formula  space group  system  method  remark  result
Sn2As2Te5  P-3m1  holes  r²SCAN + spin-orbit coupling  The undoped crystal's own electrons and holes change the coefficient by 10 μV/K or more up to 10¹⁹ per cm³ at 300 K, up to 10²⁰ at 600 K and up to 10²⁰ at 900 K, and the second set's often at heavier doping and lower temperature too. Those values hang on the gap, and on giving electrons and holes the same relaxation time. r2SCAN usually makes a gap too narrow  thermoelectric power (TEP) at 900 K with doping of 1e+18 per cubic centimetre 44 uV/K; thermoelectric power (TEP) at 900 K with doping of 1e+19 per cubic centimetre 54 uV/K; thermoelectric power (TEP) at 900 K with doping of 1e+21 per cubic centimetre 96 uV/K
monoclinic rhodium tribromide (RhBr3)  C2/m  p-type transport  HSE06 + spin-orbit coupling  -  thermoelectric power (TEP) at 900 K with doping of 1e+18 per cubic centimetre 801 uV/K; thermoelectric power (TEP) at 900 K with doping of 1e+19 per cubic centimetre 603 uV/K; thermoelectric power (TEP) at 900 K with doping of 1e+20 per cubic centimetre 405 uV/K; thermoelectric power (TEP) at 900 K with doping of 1e+21 per cubic centimetre 207 uV/K
rhombohedral ordered Na0.5Li2.5Sn2  R3m  p-type transport  r²SCAN + spin-orbit coupling  The undoped crystal's own electrons and holes change the coefficient by 10 μV/K or more up to 10²¹ per cm³ at 300 K, up to 10²¹ at 600 K and up to 10²¹ at 900 K, and the second set's often at heavier doping and lower temperature too. Those values, of which some even have their sign reversed, hang on the overlap, and on giving electrons and holes the same relaxation time. r2SCAN can close a real gap. HSE06 gives these bands no gap  thermoelectric power (TEP) at 900 K with doping of 1e+21 per cubic centimetre -18 uV/K
rhombohedral bismuth triselenide  R-3m  p-type transport  HSE06 + spin-orbit coupling  -  thermoelectric power (TEP) at 900 K with doping of 1e+18 per cubic centimetre -28 uV/K; thermoelectric power (TEP) at 900 K with doping of 1e+19 per cubic centimetre 93 uV/K
orthorhombic Pd2As  Cmc21  conduction electrons  r²SCAN + spin-orbit coupling  The undoped crystal's own electrons and holes change the coefficient by 10 μV/K or more up to 10²¹ per cm³ at 300 K, up to 10²¹ at 600 K and up to 10²¹ at 900 K, and the second set's often at heavier doping and lower temperature too. Those values hang on the overlap, and on giving electrons and holes the same relaxation time. r2SCAN can close a real gap. HSE06 gives these bands no gap  thermoelectric power (TEP) at 900 K with doping of 1e+21 per cubic centimetre -5 uV/K
cubic InKRb2F6  -  p-type transport  HSE06 + spin-orbit coupling  -  thermoelectric power (TEP) at 900 K with doping of 1e+18 per cubic centimetre 862 uV/K; thermoelectric power (TEP) at 900 K with doping of 1e+19 per cubic centimetre 664 uV/K; thermoelectric power (TEP) at 900 K with doping of 1e+20 per cubic centimetre 465 uV/K; thermoelectric power (TEP) at 900 K with doping of 1e+21 per cubic centimetre 265 uV/K
51R-carborundum  -  p-type transport  r²SCAN + spin-orbit coupling  -  thermoelectric power (TEP) at 900 K with doping of 1e+18 per cubic centimetre 741 uV/K; thermoelectric power (TEP) at 900 K with doping of 1e+19 per cubic centimetre 543 uV/K; thermoelectric power (TEP) at 900 K with doping of 1e+20 per cubic centimetre 346 uV/K; thermoelectric power (TEP) at 900 K with doping of 1e+21 per cubic centimetre 159 uV/K
monoclinic C4H2KN3O  P21/c  p-type transport  HSE06 + spin-orbit coupling  The holes are so heavy that they may hop rather than move in bands, which the calculation assumes  thermoelectric power (TEP) at 900 K with doping of 1e+18 per cubic centimetre 820 uV/K; thermoelectric power (TEP) at 900 K with doping of 1e+19 per cubic centimetre 622 uV/K; thermoelectric power (TEP) at 900 K with doping of 1e+20 per cubic centimetre 423 uV/K; thermoelectric power (TEP) at 900 K with doping of 1e+21 per cubic centimetre 219 uV/K
tetragonal lanthanum diselenide (LaSe2)  P4/nmm  p-type transport  r²SCAN + spin-orbit coupling  The undoped crystal's own electrons and holes change the coefficient by 10 μV/K or more up to 10²⁰ per cm³ at 300 K, up to 10²¹ at 600 K and up to 10²¹ at 900 K, and the second set's often at heavier doping and lower temperature too. Those values hang on the overlap, and on giving electrons and holes the same relaxation time. r2SCAN can close a real gap  thermoelectric power (TEP) at 900 K with doping of 1e+18 per cubic centimetre 2 uV/K; thermoelectric power (TEP) at 900 K with doping of 1e+19 per cubic centimetre 2 uV/K; thermoelectric power (TEP) at 900 K with doping of 1e+21 per cubic centimetre 0 uV/K
K2PdBr4  P4/mmm  holes  HSE06 + spin-orbit coupling  -  thermoelectric power (TEP) at 900 K with doping of 1e+18 per cubic centimetre 802 uV/K; thermoelectric power (TEP) at 900 K with doping of 1e+19 per cubic centimetre 604 uV/K; thermoelectric power (TEP) at 900 K with doping of 1e+20 per cubic centimetre 406 uV/K; thermoelectric power (TEP) at 900 K with doping of 1e+21 per cubic centimetre 208 uV/K
KLiO  Cmce  holes  HSE06 + spin-orbit coupling  -  thermoelectric power (TEP) at 900 K with doping of 1e+18 per cubic centimetre 894 uV/K; thermoelectric power (TEP) at 900 K with doping of 1e+19 per cubic centimetre 695 uV/K; thermoelectric power (TEP) at 900 K with doping of 1e+20 per cubic centimetre 497 uV/K; thermoelectric power (TEP) at 900 K with doping of 1e+21 per cubic centimetre 298 uV/K
orthorhombic Ga2Ir  Cmcm  p-type transport  r²SCAN + spin-orbit coupling  The undoped crystal's own electrons and holes change the coefficient by 10 μV/K or more up to 10²¹ per cm³ at 300 K, up to 10²¹ at 600 K and up to 10²¹ at 900 K, and the second set's often at heavier doping and lower temperature too. Those values hang on the overlap, and on giving electrons and holes the same relaxation time. HSE06 gives these bands no gap  thermoelectric power (TEP) at 900 K with doping of 1e+18 per cubic centimetre 3 uV/K; thermoelectric power (TEP) at 900 K with doping of 1e+19 per cubic centimetre 3 uV/K; thermoelectric power (TEP) at 900 K with doping of 1e+20 per cubic centimetre 3 uV/K